DFT (r2SCAN) run on O vacancy with 2 N in place of 2 O beside it near the interface of orthorhombic HfO2(100) on amorphous SiO2, at a depth of 0.7 Å in orthorhombic HfO2, measured from interface 1 (remark: one site in one model; a metastable level in HSE06; involves a charge at which two N have bonded as N2 or its anion; the defect moves or rebonds away from this site; includes a wider rearrangement of the stack; the same calculation in HSE06 missed its lab check) finished: trap level E_t(+5/+4) referenced to E_V of orthorhombic HfO2 = 0.44 eV, trap level E_t(+3/+2) referenced to E_V of orthorhombic HfO2 = 2.73 eV, trap level E_t(+2/+1) referenced to E_V of orthorhombic HfO2 = 3.90 eV